First-principles data

PBEsol on HSE06 geometries predicts that silicon on the zirconium site adjacent to an oxygen self-interstitial in baddeleyite (zirconium oxide) (charge -1, spin 1/2, about C1 symmetry, nucleus: Zr with 8 O at 2.07 to 2.40 Å, 2.26 Å from the atom with the most spin) (remark: this charge is never the stable one) has a ⁹¹Zr quadrupole coupling constant CQ of 19.4 MHz and a Voronoi spin population of the atom of -0.008 electrons.